Computed values

At the HISS level, a near-interface C_Si defect in SiO₂/4H-SiC(112̄0) (on the 4H-SiC side, 3.8 Å from interface 1, site with 4 C nearest neighbors) (remark: one site in one model; shallow levels aren't counted) shows an energetically favoured defect charge q throughout the energy gap of 4H-SiC of 0.00 e.